First-principles data

TiSb2 (I4/mcm) was studied in PBEsol + SOC, where its high-energy cut-off of the phonon spectrum equals 36 meV.